DFT results

We ran HSE06+D3(BJ) on HfTi2S2Se4 (P3m1) (remark: doubtful: it includes the strain energy of another functional's geometry) and found that its formation energy from the elements is -1.4 eV atom⁻¹.
When tetragonal Ga3BP4 (I-42m, no. 121) (I-42m-type ordering) is calculated with PBEsol, the formation energy from the elements is -0.3 eV atom⁻¹.
We ran HSE06 on tetragonal La10Ag8LiZn (I4/mmm, no. 139) (remark: doubtful: it includes the strain energy of another functional's geometry) and found that its formation energy from the elements is -0.2 eV atom⁻¹.
We ran MACE-MPA-0 (machine-learned potential) on tetragonal HfFeAl5 (P4/mmm, no. 123) and found that its formation energy from the elements is -0.4 eV atom⁻¹.
We ran AM05 on CaLiBi (P63/mmc) and found that its formation energy from the elements is -0.8 eV atom⁻¹.
We ran LDA on SrPbSi (Pnma) (remark: doubtful: it includes the strain energy of another functional's geometry) and found that its formation energy from the elements is -0.3 eV atom⁻¹.
We ran SCAN on orthorhombic VCr2B4 (Immm, no. 71) (remark: doubtful: it includes the strain energy of another functional's geometry) and found that its formation energy from the elements is -0.6 eV atom⁻¹.
We ran AM05 on tetragonal K2In3 (I4/mmm, no. 139) (remark: doubtful: it includes the strain energy of another functional's geometry) and found that its formation energy from the elements is -0.1 eV atom⁻¹.
When rhombohedral MgHg3S4 (R3m, no. 160) is calculated with OFR2 (remark: doubtful: it includes the strain energy of another functional's geometry), the formation energy from the elements is -0.5 eV atom⁻¹.
We ran MACE-MPA-0 (machine-learned potential) on tetragonal BaMg2Au2 (I4/mmm, no. 139) and found that its formation energy from the elements is -0.6 eV atom⁻¹.
When monoclinic PbSnSeTe (P2/m, no. 10) is calculated with vdW-DF2, the formation energy from the elements is -0.5 eV atom⁻¹.
When weberite-type La3NbO7 (Pnma, no. 62) is calculated with mBEEF (remark: doubtful: it includes the strain energy of another functional's geometry), the formation energy from the elements is -3.6 eV atom⁻¹.
We ran RPA@r2SCAN on cubic lead hafnate and found that its formation energy from the elements is -2.7 eV atom⁻¹.
When hexagonal Ta2GaSi (P63/mmc, no. 194) is calculated with PBEsol, the formation energy from the elements is -0.1 eV atom⁻¹.
We ran TPSS on monoclinic BaPbHgO2Cl2 (Cm, no. 8) (remark: doubtful: it includes the strain energy of another functional's geometry) and found that its formation energy from the elements is -1.6 eV atom⁻¹.
We ran r²SCAN on tetragonal CoNi2Al3 (P4/mmm, no. 123) and found that its formation energy from the elements is -0.6 eV atom⁻¹.
We ran PBEsol on monoclinic Co2Sn3 (C2/m, no. 12) and found that its formation energy from the elements is 0.0 eV atom⁻¹.
We ran PBEsol on orthorhombic Sc5Sb (Cmmm, no. 65) and found that its formation energy from the elements is -0.3 eV atom⁻¹.
We ran LDA on Sr3Al2Sn4 (C2/m) and found that its formation energy from the elements is -0.6 eV atom⁻¹.
We ran PBEsol on tetragonal Cs3SeO4F (I4/mcm, no. 140) and found that its formation energy from the elements is -1.8 eV atom⁻¹.
We ran SevenNet-0 (machine-learned potential) on monoclinic Ba2Ni2Sn (C2/c, no. 15) and found that its formation energy from the elements is -0.2 eV atom⁻¹.
When tetragonal Ni3Cu5 (P4mm, no. 99) is calculated with BLYP (remark: doubtful: it includes the strain energy of another functional's geometry), the formation energy from the elements is 0.1 eV atom⁻¹.
We ran mBEEF on Ta4SnC2Te (P-6m2) and found that its formation energy from the elements is -0.3 eV atom⁻¹.
When monoclinic ReW2S6 (Cm, no. 8) is calculated with vdW-DF2 (remark: doubtful: it includes the strain energy of another functional's geometry), the formation energy from the elements is -0.6 eV atom⁻¹.
When La6GePb2 (Amm2) is calculated with LDA (remark: doubtful: it includes the strain energy of another functional's geometry), the formation energy from the elements is -0.6 eV atom⁻¹.
We ran mBEEF on beta1-K2ThF6 (remark: doubtful: it includes the strain energy of another functional's geometry) and found that its formation energy from the elements is -3.8 eV atom⁻¹.
When orthorhombic BaZnInGa2 (Imm2, no. 44) is calculated with PBEsol+D3(BJ), the formation energy from the elements is -0.4 eV atom⁻¹.
We ran r2SCAN+D3(BJ) on monoclinic C28H32ZnO9 (C2, no. 5) and found that its formation energy from the elements is -0.4 eV atom⁻¹.
We ran PBEsol on monoclinic Cr2Fe3Co2 (Cm, no. 8) and found that its formation energy from the elements is 0.1 eV atom⁻¹.
When tetragonal FeSn4 (P4/mcc, no. 124) is calculated with optB88-vdW (remark: doubtful: it includes the strain energy of another functional's geometry), the formation energy from the elements is 0.1 eV atom⁻¹.
When cubic NiRu7 (Fm-3m, no. 225) is calculated with RPA@r2SCAN, the formation energy from the elements is 0.2 eV atom⁻¹.
When orthorhombic Ni2CuAl5 (Imm2, no. 44) is calculated with rev-vdW-DF2 (remark: doubtful: it includes the strain energy of another functional's geometry), the formation energy from the elements is -0.3 eV atom⁻¹.